Simulation summary

Q: What does DFT (r2SCAN) give for Ca2CrN4Zn (Pmn21, orthorhombic) (remark: elastically unstable)?
A: The ρ is 3.98 g/cc.

Task: estimate the DFT (r2SCAN) result for Mo5GeB2 (I4/mcm).
Answer: ε″ (interband, 3 eV) 14 and ε″ (interband, 5 eV) 13

Task: estimate the DFT (r2SCAN) result for MgPt2SrZn2 (P-3m1, trigonal).
Answer: absolute value of eQV_zz/h at the magnesium nucleus 2.88 MHz, highest NQR transition frequency for Mg 0.863 MHz, V_zz(Zn) 5.65 ×10²¹ V/m², EFG asymmetry parameter η at the Zn site 0.00, absolute value of eQV_zz/h at the zinc nucleus 16.7 MHz and highest NQR transition frequency for Zn 5.00 MHz

Q: What does r2SCAN+rVV10 give for C18H18N8NiO2 (P-1)?
A: The average Bader charge of Ni is 1.33 e, the average Bader charge of C is 0.56 e, the average Bader charge of O is -1.19 e, the average Bader charge of N is -1.41 e and the average Bader charge of H is 0.13 e.